With r²SCAN, we obtain for a Ga atom (bonded to 4 O; 3.10 Å from the defect) at an O vacancy (charge +2; the missing O was bonded to 1 Ga and 3 Zn; nearest metals Zn at 2.1 Å, Zn at 2.1 Å, Ga at 2.1 Å, Zn at 2.3 Å and Ga at 3.1 Å) in amorphous InGaZnO4 (remark: not checked against measurements; a learned potential made the glass; without the cell's charged background, about 0.2 eV higher per unit of positive charge; with the core hole its sign may differ) an initial-state ΔBE(Ga 1s) vs. the Ga mean in the defect-free film of 0.21 eV and a Ga 1s binding energy shift without final-state effects, relative to the same atom in the absence of the defect of 0.27 eV.